compound, space group, case, method, computed energy gap [eV]
SnHf3Cd4O12, "P-1, #2", +1.5% uniaxial strain along [001], LDA, 2.03
NbMoCo, Cm, I4mm order, HSE, 0.00